Computed values

At the LDA level, the TiTaCo2 (110) surface (space group P4/mmm, No. 123) (8.0 Å film) shows a density of states within about 0.2 eV of the Fermi level of 0.892 states/eV per atom. According to r²SCAN, the ZrAg5 (110) surface (space group P4/mmm, No. 123) (4.1 Å film) (remark: doubtful) has a density of states within about 0.2 eV of the Fermi level of 0.805 states/eV per atom. According to PBEsol, the YPd2Sn2 (100) surface (space group P4/nmm, No. 129) (6.6 Å film) has a density of states within about 0.2 eV of the Fermi level of 0.669 states/eV per atom. At the PBEsol level, the CaMgPt2Al (100) surface (space group I-4m2, No. 119) (10.2 Å film) (remark: doubtful) shows a density of states within about 0.2 eV of the Fermi level of 0.400 states/eV per atom.